First-principles data

At the rVV10 level, the (0001) facet of WRu$_{3}$ in P6$_{3}$/mmc (8.6 Å thick) (remark: doubtful: it includes the strain energy of another functional's geometry) shows a surface energy γ of 2.72 J/m². At the DFT-PBEsol level, the (010) facet of cotunnite-type calcium hydride (7.1 Å thick) (remark: doubtful: it includes the strain energy of another functional's geometry) shows a surface energy γ of 0.73 J/m². According to Tersoff (force field), the (110) facet of zinc-blende gallium nitride in F$\bar{4}$3m (9.7 Å thick) has a surface energy γ of 2.04 J/m². In the lab, Ta (Im-3m) shows a mean surface energy of 2.5 J/m² (at the melting point). According to DFT-PBEsol, the (110) facet of tantalum in Im$\bar{3}$m (9.3 Å thick) has a surface energy γ of 2.56 J/m².